## monoclinic HfO2 (space group P21/c), Nb on Hf's site next to interstitial N, charge +2, atom: N with 2 O at 1.44 to 1.49 Å, 1 Nb at 2.07 Å and 1 Hf at 2.60 Å, part of the defect
DFT-r2SCAN results
ground-state Bader charge of N: -0.07 e

## single interstitial Rh atom in a-Ta<sub>2</sub>O<sub>5</sub>, q = -1, average of the lowest-energy sites of the cells
DFT-r2SCAN results
remark: a learned potential made the glass
QTAIM charge of Rh: -0.05 e
total magnetic moment: 0.0 μB

## reactant adduct in the vapor-phase ligand-exchange step NiHCl + BH<sub>3</sub> → NiH<sub>2</sub> + BH<sub>2</sub>Cl, multiplicity = 3
ωB97X-D3(BJ) results
B–Cl distance (bond formed in the reaction): 3.99 angstrom
Mayer bond order of the B–Cl bond formed in the reaction: 0.05

## CH<sub>3</sub>CH<sub>2</sub>CH<sub>2</sub>CH<sub>2</sub>* dissociation to CH<sub>3</sub>CH<sub>2</sub>CHCH<sub>2</sub>* + H* at the (100) surface of rhodium
optB88-vdW//rev-vdW-DF2 results
remark: the same calculation in rev-vdW-DF2 missed its lab check
activation energy (E<sub>a</sub>) relative to the adsorbed reactant state: 0.23 eV

## reaction Ti(N(CH3)2)2Cl2* → Ti(CH3NCH2)(N(CH3)2)Cl2* + H* on Si/Ti-terminated C54-TiSi2(131) (axes a < b < c)
RPBE//rev-vdW-DF2 results
remark: the barrier may be too low, as DFT didn't follow the whole path; it probably has a faster way to split
activation energy (E<sub>a</sub>) relative to the adsorbed reactant state: 1.02 eV
transition-state energy relative to the gas-phase reactant: 0.11 eV

## Al<sub>3</sub>Pd<sub>2</sub> (space group P-3m1, No. 164), rearranged defect that replaces one Al with C
RPBE + defect scattering theory results
remark: not checked against measurements; less reliable, as a host atom has left its site
Δρ<sub>0</sub>,avg/c in the dilute limit: 38.3 μΩ cm per at.%

## bixbyite indium(III) oxide, indium-site cobalt, charge -1, spin 3/2, on the In site with 6 O at a mean 2.19 Å, about C2 symmetry, nucleus: In with 6 O at 2.15 to 2.24 Å, 3.32 Å from the atom with the most spin, mean of 2 alike
DD-PBE0 on HSE06 geometries results
remark: rough, as it's sensitive to the k-mesh; the isotropic part lacks core polarization
Fermi contact hyperfine parameter a of ¹¹⁵In: -8.65 MHz
anisotropic ¹¹⁵In hyperfine interaction constant b (A∥ = a + 2b): 0.35 MHz

## Q³ α-cristobalite SiO<sub>2</sub>(101) surface (4.9 SiOH nm⁻²), band of the umbrella of CH3 bonded to C (2 modes per cell) at the reacting site after the step O-HfCl3* + iPrOH → O-HfCl2(OiPr)* + HCl (earlier: HfCl4 binds at O-H and loses Cl as HCl), simulation cell of 1.6 nm²
r²SCAN+rVV10 results
remark: such values missed their lab check in r2SCAN+rVV10; the product may have lower forms
lowest harmonic frequency in the band: 1380 cm-1
maximum harmonic wavenumber among the band's modes: 1396 cm-1

## TiSi (space group Pnma), Mg migration by the vacancy mechanism, on Si's site, paired with a vacancy of Si, axes b < c < a
DFT-r2SCAN results
net Bader charge of the Mg atom in the transition state: 1.60 e
m_Mg at the TS: 0.01 μB
saddle-point relaxation volume: 8.7 Å³
nearest magnesium-silicon distance at the transition state: 2.54 angstrom
nearest magnesium-titanium distance at the transition state: 2.92 angstrom

## a-InGaZnO (In:Ga:Zn = 1:1:2), Ga atom (neighbours O at 1.87, 1.89, 1.91 and 2.17 Å; H at 1.69 Å; nearest metal Zn at 2.93 Å; 1.69 Å from the defect) at an O vacancy with one H 2.4 Å away (charge -1; as H on metal; the missing O was bonded to 1 In, 1 Ga and 2 Zn; the metals nearest to the vacant site are Zn at 1.5 Å, Zn at 1.6 Å, In at 2.0 Å, Ga at 3.0 Å and Ga at 3.6 Å)
HSE06 ΔSCF on r²SCAN geometries results
remark: not checked against measurements; a learned potential made the glass; it may ionize in a larger cell; metals trap two of the electrons, and in HSE06 such forms are almost never as stable as charge +1; includes a lasting rearrangement of the glass; without the cell's charged background, about 0.2 eV higher per unit of positive charge
E<sub>B</sub>(Ga 2p) − ⟨E<sub>B</sub>(Ga 2p, defect-free film)⟩: -0.29 eV

## reaction Si3H8* → SiH3SiH2* + SiH3* on Si-terminated CoSi2(111) precovered with 3.4 acac per nm², 1.49 nm² cell, acac: acetylacetonate
optB88-vdW//rev-vdW-DF2 results
remark: the same calculation in rev-vdW-DF2 missed its lab check on clean surfaces' barriers; the layer has a lower arrangement that the search missed; the barrier may be too low, as DFT didn't follow the whole path
activation energy (E<sub>a</sub>) relative to the adsorbed reactant state: 1.21 eV
transition-state energy relative to the gas-phase reactant: 0.70 eV

## H-terminated Si(110) with an additional 9.6 H per nm², recoil ejection of SiH3 from the surface, SiH<sub>3</sub> recoiling as a unit along the outward normal, bound to the surface by 1 Si–Si bond, its Si initially 2.44 Å below the uppermost atom, 1.25 nm² supercell at 0 K
r²SCAN molecular dynamics results
remark: this method missed its lab check on differences between elements' cohesive energies; it passes close to another atom; the threshold for a recoil of one of its atoms alone could be quite different
minimum recoil energy for ejection: 8.07 eV
recoil threshold energy normalised by the frozen-atom removal energy: 2.54

## oxidation of the Ge–H bond in the SiGe cluster model Ge(SiH<sub>3</sub>)<sub>2</sub>(OH)–H by H<sub>2</sub>O<sub>2</sub> in aqueous solution, extra explicit H2O: 3, etchant: 1 mol/L, reaction type: multistep oxidation
ωB97M-V/SMD//B3LYP-D4 results
remark: this method missed its lab check; the change with temperature is unreliable; probably too high, as this functional overestimates saddles with a long O-O bond; ωB97M-V's barriers for Ge and SiGe are far above those from measured etch rates
effective activation Gibbs energy at 80 °C (maximum rise above the lowest preceding minimum, reactants included): 161.0 kJ/mol
log10 of the per-bond transition state theory rate in s⁻¹ at 80 °C in 1 M etchant: -10.9

## Ir(acac)3* → Ir(acac)2* + acac* on NH-modified Ir(211) (NH coverage 5.5 nm⁻²), 1.82 nm² cell, acac: acetylacetonate
RPBE//rev-vdW-DF2 results
remark: the layer rearranges into a higher form than its reference, and a lower one may exist; the search may have missed a lower arrangement of the layer; DFT didn't follow the whole path; the clean surface's value is doubtful; it binds differently on the clean surface
ΔE<sub>a</sub>,app (covered − clean), with gas-phase reference states: 2.95 eV

## the reaction CH3CH(CH3)OH* → CH3CH(CH3)O* + H* on Mo(110) precovered with 1.7 PhEt per nm², 1.75 nm² cell, PhEt: ethylbenzene
harmonic transition-state theory on RPBE//rev-vdW-DF2 results
remark: the search may have missed a lower arrangement of the layer; any barrier to entering the layer is left out; may be too fast, as any rise to the separated fragments isn't counted
log10 of the reactive uptake coefficient at 300 °C, excluding site blocking by the layer: -8.4

## Cl substituting for Mo at the coincidence interface of tetragonal MoSi<sub>2</sub>(110) with Ru(0001), solute on the most open Mo site, 1.24 nm² per solute atom, 7:19 surface-cell match, 4.2° rotation, Ru strain 1.6% and 1.3%
DFT-r2SCAN results
remark: not checked against measurements; an idealized interface, with no sites tried inside the Ru
E<sub>seg</sub> relative to a substitutional site in bulk MoSi<sub>2</sub> (negative if bound): -3.07 eV

## vapor-phase conversion of SiH<sub>3</sub>I and AlH<sub>3</sub> into SiH<sub>4</sub> and AlH<sub>2</sub>I by exchange of ligands
ωB97M-V//ωB97X-D3(BJ) results
remark: not checked against measurements
Δ<sub>r</sub>H(298 K): -75.1 kJ/mol
Gibbs free energy change for the reaction at 100 °C and 1 bar: -74.8 kJ/mol
Gibbs free energy change for the reaction at 200 °C and 1 bar: -74.7 kJ/mol
Gibbs free energy change for the reaction at 300 °C and 1 bar: -74.6 kJ/mol
Gibbs free energy change for the reaction at 400 °C and 1 bar: -74.4 kJ/mol

## HN(CH<sub>3</sub>)<sub>2</sub> on the Al-terminated (100) surface of NiAl
RPBE//rev-vdW-DF2 results
remark: the same calculation in rev-vdW-DF2 missed its lab check
adsorption energy, with more negative values meaning stronger binding: -0.72 eV
formation energy referenced to gas-phase CH<sub>4</sub>, NH<sub>3</sub> and H<sub>2</sub>: 1.47 eV

## the second intermediate in the aqueous cleavage of the Si-O bond of SiF3-OAl(OH)3⁻ (a cluster model of a silicate of Al) by OH⁻, 3 further explicit waters, etchant at 1 mol/L, associative path; at this point: adduct
ωB97M-V/SMD//B3LYP-D4 results
remark: continuum solvation is poor at so high a charge
Si–O(leaving group) Wiberg bond index: 0.77
IAO partial charge of the central Si: 1.97 e
IAO charge q(O) of the leaving atom: -1.08 e

## a-InGaO (In:Ga = 3:1), O atom (bonded to 2 In and 1 Ga at 1.87 to 2.16 Å), defect-free quenched configuration #8
HSE06 on r²SCAN geometries results
remark: such values missed their lab check; a learned potential made the glass
¹⁷O QCC (C_Q): 4.41 MHz

## a-InGaO (In:Ga = 2:1), In atom (bonded to 5 O; to 6 O without the defect; 3.56 Å from the defect) at an O vacancy (charge +2; the missing O was bonded to 2 In and 1 Ga; nearest metals In at 2.0 Å, In at 2.1 Å, Ga at 2.4 Å, In at 2.9 Å and Ga at 3.4 Å)
DFT-r2SCAN results
remark: such values missed their lab check, which had only other elements; a learned potential made the glass; includes a lasting rearrangement of the glass
C_Q(¹¹⁵In): 277 MHz
electric field gradient asymmetry parameter: 0.47

## amorphous SiO2 on amorphous InGaZnO4, O atom (bonded to 2 Si at 1.62 Å with an angle of 123°; 4.8 Å from the defect's centre; 5.7 Å into the amorphous SiO2 from the interface) at an O vacancy (charge 0; 3.2 Å into the amorphous SiO2 from the interface) in a stack
DFT-HSE06 results
remark: one small model of the interface
net charge on O from ground-state IAO population analysis: -0.93 e

## the reaction Hf(HCl)(NH)Cl* → Hf(NH)Cl* + HCl* on Hf/N-terminated HfN(100)
rev-vdW-DF2 results
remark: freeing the products takes more than this barrier; a reactant or product has no intact minimum; further bonds break past the saddle
TS Hf···Cl distance (bond cleavage): 3.78 angstrom
rigid-slab imaginary frequency at the first-order saddle point, given as a positive number: 29 cm-1
Bader charge on the adsorbate in the transition state (net): -0.62 e
zero-point vibrational energy correction to the forward reaction barrier: -0.01 eV

## gaseous GeH2I2, name: diiodogermane
binary-encounter-Bethe (BEB) theory on G0W0 levels//ωB97X-D3(BJ) results
remark: not checked against measurements
electron energy at the ionization cross section maximum: 54 eV